Calculated properties

Si(100)-(2×1):F with one F per dimer Si atom, one impact of a neutral 5 eV F atom, incident along the normal, on a line that passes 1.31 Å from Si 2.5 Å below the top and 0.63 Å from Si 3.9 Å below the top, slab at 0 K, depths below the host's highest atom, negative above it by r2SCAN molecular dynamics (remark: one trajectory, not a mean) -> projectile depth in the 1.2 fs snapshot -3.48 Å, projectile depth in the 9.9 fs snapshot -2.85 Å, projectile depth in the 18.5 fs snapshot -2.22 Å, projectile depth in the 27 fs snapshot -1.59 Å, projectile depth in the 35.4 fs snapshot -0.96 Å, projectile depth in the 43.3 fs snapshot -0.32 Å
bare W(110) surface, one impact of a neutral 25 eV H atom, incident along the normal, on a line that passes 0.87 Å from W at the top and 0.84 Å from W 2.1 Å below the top, slab at 0 K, depths below the host's highest atom, negative above it by r2SCAN molecular dynamics (remark: one trajectory, not a mean; leaves out the loss to the electrons, which may be larger) -> projectile depth in the 5.6 fs snapshot 0.66 Å, projectile depth in the 6.5 fs snapshot 1.09 Å, projectile depth in the 18.3 fs snapshot 6.03 Å, projectile depth in the 31.6 fs snapshot 0.91 Å, projectile depth in the 37.7 fs snapshot 1.94 Å, projectile depth in the 43.8 fs snapshot 1.07 Å